Simulation summary

optPBE-vdW run on AuGaTe2 (P1), I substituting for Te (site 1 of 4), 1 in 12 (remark: doubtful) finished: substitution energy = -0.2 eV
HSE06 run on (10-10) Pb3Sn3S2Se4 surface (P-3m1, #164), 10.9 Å film finished: ionization potential = 4.8 eV
SOGGA run on Hf6MnAs2 (P31m, #157) finished: density of states within about 0.4 eV of the Fermi level = 0.796 states/eV per atom, spin polarisation near the Fermi level = -0.48 %, largest spin moment on one atom = 0.778 μB
r2SCAN run on IrRh7 (Fm-3m), neutral Rh vacancy (next to 2 Ir and 10 Rh), 32-atom cell, Rh-rich finished: formation energy = 1.9 eV
PBEsol run on (110) InNiBi surface (F-43m, #216), 11.2 Å film finished: surface energy = 0.7 J/m2
PBEsol run on Rh2Zn (I4/mmm), In substituting for Zn, 1 in 9 finished: lattice constant a = 2.723 Å, lattice constant c = 11.04 Å, mean distance from the doped site to its 12 nearest neighbours = 2.723 Å, change in volume per atom = 1.771 %
PBEsol run on Tl2CdTiO4 (I-4, #82) finished: volume = 18 Å³/atom
PET-OMat-S (machine-learned potential) run on ordered SnCd0.25Hg0.75S2 (P-3m1, #164) finished: elastic constant C44 = 1.40 GPa, highest zone-centre vibration of the computed cell = 338.4 cm⁻¹, Poisson's ratio (Hill average) = 0.271
PBEsol run on Mg4CuIn (C2/c, #15), Li_Mg center (13-fold site), 1 in 16 finished: density of states within about 0.4 eV of the Fermi level = 0.362 states/eV per atom
OFR2 run on Ti2CAs (P63/mmc, #194) finished: density of states within about 0.4 eV of the Fermi level = 0.556 states/eV per atom
PBEsol run on (001) Sc2TiMnSi2 surface (P-4m2, #115), 21.1 Å film finished: magnetic moment = 0.1 μB/atom
MACE-MPA-0 (machine-learned potential) run on MgSc6SnN8 (P-42m, #111), V_N^0 center (next to 1 Mg and 3 Sc), 32-atom cell, from the pure elements finished: formation energy = 3.7 eV
r2SCAN+rVV10 run on ordered GeS0.375Se0.625 (P1, #1), V_Ge^0 center (site 1 of 6), 32-atom cell finished: mean outward shift of the defect site's first shell of neighbours = 0.028 Å, largest shift of a host atom = 0.259 Å
r2SCAN run on Nb2IrAl3 (P63/mmc), (10-10) surface, 4.5 Å film (remark: doubtful) finished: density of states within about 0.2 eV of the Fermi level = 1.130 states/eV per atom
PBEsol run on Zr3Mn8Ga (P3m1, #156), V_Zr^0 center (next to 12 Mn and 4 Zr), 36-atom cell (remark: doubtful) finished: mean outward shift of the defect site's first shell of neighbours = -0.020 Å, largest shift of a host atom = 0.290 Å
r2SCAN run on Ba7Sr4Ca (P-3m1, #164), Y_Sr center (site 1 of 2), 1 in 16 (remark: doubtful: the cells may be in different spin or electronic states, so their differences needn't come from the stated change) finished: lattice constant a = 6.965 Å, lattice constant c = 17.14 Å, mean distance from the doped site to its 8 nearest neighbours = 4.117 Å, change in volume per atom = -0.305 %